Q: What does GGA-PBEsol give for cubic CsVCl₆ (cesium vanadium chloride) [F4̄3m, #216] (remark: doubtful)?
A: The mh* (harmonic average over directions) is 2.088 m_0.

Task: estimate the vdW-DF2 result for CO2 [Pbcn] (at 1 GPa) (remark: doubtful).
Answer: mh* (harmonic average over directions) 2.740 m_0

Task: estimate the PBEsol+D3(BJ) result for AgGaCl4 [P-1] (remark: doubtful).
Answer: mh* (harmonic average over directions) 4.915 m_0

Task: estimate the GGA-PBEsol result for 2H-silver aluminium oxide (remark: doubtful: two programs disagree under PBEsol).
Answer: mh* (harmonic average over directions) 3.545 m_0

Q: What does TASK give for triclinic C₁₀H₃₄N₄Rb₂O₂₂P₄ [P1̄, #2] (remark: doubtful)?
A: The mh* (harmonic average over directions) is 8.133 m_0.

Task: estimate the r²SCAN result for orthorhombic ordered Mg₀.₅Cd₀.₅Se [Amm2, #38] (on the lattice of MgCdTe2).
Answer: mh* (harmonic average over directions) 1.589 m_0, Hill-averaged shear modulus GH 10.57 GPa, VRH Young's modulus 24.57 GPa, Poisson's ratio from the Hill-averaged bulk and shear moduli 0.162 and polycrystalline longitudinal sound velocity 2.737 km/s

Task: estimate the GGA-PBEsol result for an isolated sheet of ordered PbSe₀.₇₅Te₀.₂₅ (remark: doubtful).
Answer: mh* (harmonic average over directions) 0.111 m_0

Task: estimate the GGA-PBEsol result for rhombohedral LiAg₂PCl₆ [R3, #146] (remark: doubtful).
Answer: mh* (harmonic average over directions) 1.458 m_0

Task: estimate the LDA result for triclinic C₁₀H₈N₂S [P1̄, #2] (at 3 GPa).
Answer: mh* (harmonic average over directions) 2.777 m_0

Task: estimate the AM05 result for cubic LiScRhSb (lithium scandium rhodium antimonide) [F4̄3m, #216].
Answer: mh* (harmonic average over directions) 0.377 m_0, Hill-averaged shear modulus GH 62.85 GPa, VRH Young's modulus 160.1 GPa, elastic modulus C11 169.6 GPa and elastic modulus C12 92.20 GPa

Task: estimate the r²SCAN result for monoclinic indium pyrosilicate [P2₁/m, #11] (remark: doubtful).
Answer: mh* (harmonic average over directions) 3.711 m_0

Q: What does GGA-PBEsol give for orthorhombic aluminum orthoarsenate [C222₁, #20]?
A: The mh* (harmonic average over directions) is 2.712 m_0.

Q: What does rev-vdW-DF2 give for Mo4SSe3Te4 [Cm] (+1.2% shear strain between [010] and [100])?
A: The mh* (harmonic average over directions) is 1.821 m_0, the strain energy per atom is 0.194 meV/atom and the shear stress is 0.229 GPa.

Task: estimate the LDA result for tetragonal Ca₄Zr₃O₁₀ (calcium zirconium oxide) [I4/mmm, #139].
Answer: mh* (harmonic average over directions) 1.335 m_0

Task: estimate the AK13 result for rhombohedral ZrSn₅N₈ (zirconium tin nitride) [R3̄m, #166] (remark: doubtful).
Answer: mh* (harmonic average over directions) 1.497 m_0

Q: What does SOGGA11 give for orthorhombic Mg₂AgAlS₄ (magnesium silver aluminum sulfide) [Aem2, #39] (remark: doubtful)?
A: The mh* (harmonic average over directions) is 1.294 m_0.

Q: What does LDA give for pyrite-type SiN₂ (+2.4% biaxial strain in the (001) plane) (remark: doubtful)?
A: The mh* (harmonic average over directions) is 0.718 m_0.

Q: What does GGA-PBEsol give for trigonal LiHf₂N₃ (lithium hafnium nitride) [P3̄m1, #164]?
A: The mh* (harmonic average over directions) is 0.747 m_0, the Hill-averaged shear modulus GH is 91.47 GPa, the VRH Young's modulus is 227.3 GPa, the elastic modulus C11 is 427.5 GPa and the elastic modulus C12 is 110.1 GPa.

Task: estimate the r²SCAN result for monoclinic Cu₂ZnGa₂S₅ (copper zinc gallium sulfide) [Cm, #8] (+2.4% biaxial strain in the (010) plane, other dimensions held).
Answer: mh* (harmonic average over directions) 0.834 m_0, strain energy per atom 12.27 meV/atom and direction-averaged in-plane stress σip (positive for tension) 4.230 GPa

Q: What does HSE06+D3(BJ) give for C26H12S8 [P-1] (at 1 GPa) (remark: doubtful)?
A: The mh* (harmonic average over directions) is 0.916 m_0.

Q: What does GGA-PBEsol give for orthorhombic Y₂ScAlN₄ (yttrium scandium aluminum nitride) [Cmmm, #65]?
A: The mh* (harmonic average over directions) is 0.304 m_0, the Hill-averaged shear modulus GH is 120.3 GPa, the VRH Young's modulus is 294.8 GPa, the Poisson's ratio from the Hill-averaged bulk and shear moduli is 0.226 and the polycrystalline longitudinal sound velocity is 8.144 km/s.

Q: What does r²SCAN give for MgCdZn2O4 [R3m] (+3% biaxial strain in the (11-20) plane)?
A: The mh* (harmonic average over directions) is 0.693 m_0, the strain energy per atom is 15.22 meV/atom and the direction-averaged in-plane stress σip (positive for tension) is 6.405 GPa.

Q: What does optPBE-vdW give for HfZr2S5Te [P1] (+2% biaxial strain in the (001) plane, other dimensions held)?
A: The mh* (harmonic average over directions) is 0.882 m_0.

Q: What does GGA-PBEsol give for monoclinic Na₂CdCl₄ (sodium cadmium chloride) [C2/m, #12] (remark: doubtful)?
A: The mh* (harmonic average over directions) is 1.060 m_0.